{"formula": "orthorhombic Ir3Rh2Cr3", "sg": "Immm, orthorhombic", "xc": "DFT (r2SCAN)", "R(450 nm) [%]": 65, "R(550 nm) [%]": 62, "R(633 nm) [%]": 64, "R(650 nm) [%]": 64}
{"formula": "LaAgSn", "sg": "P63/mmc", "xc": "DFT (r2SCAN)", "R(450 nm) [%]": 42, "R(550 nm) [%]": 46, "R(633 nm) [%]": 47, "R(650 nm) [%]": 48}
{"formula": "C14 Os2Tm", "xc": "DFT (r2SCAN)", "R(450 nm) [%]": 57, "R(550 nm) [%]": 62, "R(633 nm) [%]": 63, "R(650 nm) [%]": 62}
{"formula": "tetragonal Ga4Au3PdY2", "sg": "P-4m2, tetragonal", "xc": "DFT (r2SCAN)", "R(450 nm) [%]": 44, "R(550 nm) [%]": 54, "R(633 nm) [%]": 61, "R(650 nm) [%]": 61}
{"formula": "Y3Ta2N6", "sg": "I4/mmm", "xc": "DFT (r2SCAN)", "R(450 nm) [%]": 30, "R(550 nm) [%]": 23, "R(633 nm) [%]": 19, "R(650 nm) [%]": 19}
{"formula": "orthorhombic Au4La3Si4", "sg": "Immm, orthorhombic", "xc": "DFT (r2SCAN)", "R(450 nm) [%]": 43, "R(550 nm) [%]": 47, "R(633 nm) [%]": 47, "R(650 nm) [%]": 47}
{"formula": "BaAu4Bi4", "sg": "P42/nmc", "xc": "r²SCAN+rVV10", "R(450 nm) [%]": 62, "R(550 nm) [%]": 61, "R(633 nm) [%]": 61, "R(650 nm) [%]": 61}
{"formula": "In3Ga8Al3", "sg": "Immm", "xc": "DFT (r2SCAN)", "R(450 nm) [%]": 87, "R(550 nm) [%]": 87, "R(633 nm) [%]": 87, "R(650 nm) [%]": 87}
{"formula": "tetragonal Au3Ag5", "sg": "I-4m2, tetragonal", "xc": "DFT (r2SCAN)", "R(450 nm) [%]": 43, "R(550 nm) [%]": 92, "R(633 nm) [%]": 94, "R(650 nm) [%]": 94}
{"formula": "tetragonal Ni12P5", "xc": "DFT (r2SCAN)", "R(450 nm) [%]": 45, "R(550 nm) [%]": 52, "R(633 nm) [%]": 55, "R(650 nm) [%]": 56}
{"formula": "tetragonal AuIrZr2", "sg": "P4/mmm, tetragonal", "xc": "DFT (r2SCAN)", "R(450 nm) [%]": 43, "R(550 nm) [%]": 55, "R(633 nm) [%]": 63, "R(650 nm) [%]": 64}
{"formula": "PdPt6In", "sg": "P4/mmm", "xc": "DFT (r2SCAN)", "R(450 nm) [%]": 62, "R(550 nm) [%]": 68, "R(633 nm) [%]": 70, "R(650 nm) [%]": 71}
{"formula": "Y5As4P", "sg": "I4/m", "xc": "DFT (r2SCAN)", "R(450 nm) [%]": 35, "R(550 nm) [%]": 35, "R(633 nm) [%]": 37, "R(650 nm) [%]": 37}
{"formula": "hexagonal SnHf4C2Te", "sg": "P-6m2, hexagonal", "xc": "DFT (r2SCAN)", "R(450 nm) [%]": 42, "R(550 nm) [%]": 44, "R(633 nm) [%]": 50, "R(650 nm) [%]": 51}
{"formula": "tetragonal NbHf2Ge2", "sg": "P4/mbm, tetragonal", "xc": "DFT (r2SCAN)", "R(450 nm) [%]": 43, "R(550 nm) [%]": 45, "R(633 nm) [%]": 46, "R(650 nm) [%]": 47}
{"formula": "monoclinic Au3Ra4", "sg": "C2/m, monoclinic", "xc": "DFT (r2SCAN)", "R(450 nm) [%]": 61, "R(550 nm) [%]": 62, "R(633 nm) [%]": 62, "R(650 nm) [%]": 62}
{"formula": "tetragonal GaRh4ZrMg2", "sg": "P4/mmm, tetragonal", "xc": "DFT (r2SCAN)", "R(450 nm) [%]": 50, "R(550 nm) [%]": 51, "R(633 nm) [%]": 54, "R(650 nm) [%]": 54}
{"formula": "tetragonal InPd4Ca2As3", "sg": "P-4m2, tetragonal", "xc": "DFT (r2SCAN)", "R(450 nm) [%]": 30, "R(550 nm) [%]": 51, "R(633 nm) [%]": 60, "R(650 nm) [%]": 61}
{"formula": "monoclinic Zr5Y", "sg": "Cm, monoclinic", "xc": "DFT (r2SCAN)", "R(450 nm) [%]": 62, "R(550 nm) [%]": 62, "R(633 nm) [%]": 61, "R(650 nm) [%]": 61}
{"formula": "orthorhombic Ga4NiEr", "sg": "Cmcm, orthorhombic", "xc": "DFT (r2SCAN)", "R(450 nm) [%]": 60, "R(550 nm) [%]": 60, "R(633 nm) [%]": 61, "R(650 nm) [%]": 62}
{"formula": "orthorhombic Ru2LaCP", "sg": "Cmcm, orthorhombic", "xc": "DFT (r2SCAN)", "R(450 nm) [%]": 49, "R(550 nm) [%]": 48, "R(633 nm) [%]": 47, "R(650 nm) [%]": 47}
{"formula": "Ca4AgInN2", "sg": "Amm2", "xc": "DFT (r2SCAN)", "R(450 nm) [%]": 37, "R(550 nm) [%]": 42, "R(633 nm) [%]": 44, "R(650 nm) [%]": 44}
{"formula": "TiNiCu", "sg": "Pnma", "xc": "DFT (r2SCAN)", "R(450 nm) [%]": 57, "R(550 nm) [%]": 52, "R(633 nm) [%]": 50, "R(650 nm) [%]": 50}
{"formula": "Mg3Cu7Zn2", "sg": "R-3m", "xc": "DFT (r2SCAN)", "R(450 nm) [%]": 64, "R(550 nm) [%]": 72, "R(633 nm) [%]": 80, "R(650 nm) [%]": 81}